Formula & System & Theory & Remark & Result \\
\hline
gas-phase dissociative electron attachment e⁻ + Mo(cod)(CO)2 → Mo(cod)(CO)⁻ + CO & cod: 1,5-cyclooctadiene & ωB97M-V//ωB97X-D3(BJ) & not checked against measurements & thermochemical threshold E$_{th}$(0 K) 0.90 eV \\
monoclinic (P21/c) ZrO2 with Ti on 6.25% of the cation sites & stress-free, one quasi-random Zr30Ti2O64 cell & PBEsol & not checked against measurements & mean electronic dielectric constant 5.42 \\
reaction Mo((CH3)3CN)(NH2)* → Mo((CH3)3CN)(NH)* + H* on Mo/N-terminated β-Mo2N(001) & - & harmonic transition-state theory on optB88-vdW//rev-vdW-DF2 & the same calculation in rev-vdW-DF2 missed its lab check on barriers; the program warned about an electronic state & decadic logarithm of the forward rate coefficient in s⁻¹ at 200 °C 2.3; decadic logarithm of the forward rate coefficient in s⁻¹ at 300 °C 4.2; decadic logarithm of the forward rate coefficient in s⁻¹ at 400 °C 5.5; base-10 logarithm of the per-site reverse rate constant in s⁻¹ at 300 °C and unit coverages 2.6 \\
the reaction 3 RhCl(PF3)2(g) + 11/2 SiH3N(CH3)2(g) → Rh3Si4(s) + 6 PF3(g) + 11/2 CH3NCH2(g) + 3/2 SiCl2(g) + 11 H2(g) & - & RPBE//rev-vdW-DF2 & this method missed its lab check, putting depositions too far uphill & electronic reaction energy ΔE$_r$ 1.85 eV; ΔG at 200 °C with each gas at 1 bar -9.31 eV; ΔG at 300 °C with each gas at 1 bar -11.28 eV; ΔG at 400 °C with each gas at 1 bar -13.25 eV \\
NH$_2$NH* → NH$_2$* + NH* on Ru(0001) & - & harmonic transition-state theory on optB88-vdW//rev-vdW-DF2 & the same calculation in rev-vdW-DF2 missed its lab check on barriers & decadic logarithm of the forward rate coefficient in s⁻¹ at 200 °C 8.7; decadic logarithm of the forward rate coefficient in s⁻¹ at 300 °C 9.6; decadic logarithm of the forward rate coefficient in s⁻¹ at 400 °C 10.2; base-10 logarithm of the per-site reverse rate constant in s⁻¹ at 300 °C and unit coverages -5.6 \\
amorphous In-Ga-Zn oxide (In:Ga:Zn = 2:1:1) & O atom (bonded to 1 In, 1 Ga and 1 Zn at 1.81 to 2.04 Å), defect-free, quenched sample 5 & LAK on r²SCAN geometries & such values missed their lab check; a learned potential made the glass & ¹⁷O NMR quadrupolar coupling parameter C_Q 3.77 MHz \\
amorphous InGaZnO_x (In/Ga/Zn molar ratio 3/1/2) & O atom (bonded to 1 In and 2 Zn; 2.31 Å from the defect) at interstitial H (charge -1; as a hydroxyl; nearest metals Zn at 2.4 Å, Zn at 2.4 Å, Zn at 2.6 Å, In at 2.6 Å and In at 2.7 Å) & LAK on r²SCAN geometries & such values missed their lab check; a learned potential made the glass; it may ionize in a larger cell; metals trap two of the electrons, and in HSE06 such forms are almost never as stable as charge +1 & ¹⁷O NMR quadrupolar coupling parameter C_Q 4.27 MHz \\
slab model of the orthorhombic Pca21 ZrO$_2$ (111) surface (free-standing, 5 cation layers) & polar axis c, at +1.5% biaxial strain, with 1 × (OH⁻ added on the positive face and H⁺ added on the negative face) per 47 Å² cell & r²SCAN on r²SCAN+rVV10 geometries & not checked against measurements; sensitive to the arrangement of H & difference in vacuum energy level, positively poled face minus negatively poled face 0.53 eV \\
clean Si(001)-2×1 & band of the Si-H stretch of SiH bonded to three Si (one mode per cell) at the reacting site after the step PH3(g) → PH2* + H* (at the two atoms of one dimer (bare Si and bare Si)), 2.4 nm² cell & PBEsol & the product may have lower forms & harmonic vibrational wavenumber ν̃ 2100 cm⁻¹ \\
Al substituting for Zr paired with an O vacancy at the 180° domain wall on (100) in polar orthorhombic (Pca2₁) ZrO$_2$ & with the tetragonal pattern reversed and the polar layers in register, charge +1, defect at (0, 0, 0) and (-0.25, -0.25, 0.25) of the non-polar parent's cell, 3-fold O site, one defect per 51 Å² of wall & r²SCAN+rVV10 & not checked against measurements; uncorrected for its images' field, which can attract the wall & absolute domain-to-domain energy difference of the defect 0.010 eV \\
a 5-layer stack of MoS2 in AbA BcB AbA BaB CbC stacking & sites lettered from the bottom, anions in capitals & r²SCAN+rVV10 & not checked against measurements & K-point conduction-band minimum (CBM) measured from the upper-surface vacuum level -4.383 eV; wavefunction weight on layer 1 from the bottom at the conduction band edge E$_c$ 0.00 %; wavefunction weight on layer 2 from the bottom at the conduction band edge E$_c$ 0.00 %; wavefunction weight on layer 3 from the bottom at the conduction band edge E$_c$ 0.00 %; wavefunction weight on layer 4 from the bottom at the conduction band edge E$_c$ 0.00 %; wavefunction weight on layer 5 from the bottom at the conduction band edge E$_c$ 100 % \\
wet-chemical oxidation of the Ge–Ge bond in the germanium model Ge(GeH$_3$)F$_2$-GeH$_3$ with aqueous H$_2$O$_2$ as the oxidant & 3 further explicit waters, etchant at 1 mol/L, multistep oxidation & ωB97M-V/C-PCM//B3LYP-D4 & this method missed its lab check; ωB97M-V's barriers for Ge and SiGe are far above those from measured etch rates & largest free energy barrier at 25 °C measured from the reactants or any preceding minimum 121.9 kJ/mol; base-10 logarithm of the per-bond Eyring rate in s⁻¹ at 25 °C and an etchant concentration of 1 mol L⁻¹ -8.6 \\